Formula; Space group; Method; Real part ε1 of the complex permittivity for 633 nm light; ε″(633 nm)
titanium tungsten silicide TiWSi; Pnma, No. 62; r2SCAN; 6.2; 24
Au3In2Ge; Cmc21; r2SCAN; -27; 20
Zr2NiRh; Amm2; r2SCAN; -0.37; 22
Y5Ir4Au intermetallic; P4/mmm, No. 123; r2SCAN; -9.0; 8.6
NbPd2 intermetallic; Immm, No. 71; r2SCAN; 3.1; 24
La2PtAu3Zn4 intermetallic; P-4m2, No. 115; r2SCAN; -7.6; 13
platinum arsenide Pt5As2; C2/c, No. 15; r2SCAN; 0.31; 24
Hf2ZrNi9; P4/mmm; r2SCAN; 17; 40
Pd5Bi6 intermetallic; Immm, No. 71; r2SCAN; -9.3; 17
Sr2Cu6Al3 intermetallic; R-3c, No. 167; r2SCAN; -9.3; 18
Ti3RuRh2 intermetallic; P4/mmm, No. 123; r2SCAN; 8.8; 19
strontium copper arsenide Sr2Cu3As4; P-4m2, No. 115; r2SCAN; 3.8; 16
Ca3Au4In4 intermetallic; Immm, No. 71; r2SCAN; -5.3; 13
MgPdAuSn intermetallic; F-43m, No. 216; r2SCAN; -1.3; 25
GaBi intermetallic; C2/m, No. 12; r²SCAN+rVV10; -35; 24
mercury indium chloride HgInCl; I4/mmm, No. 139; r²SCAN+rVV10; 15; 5.3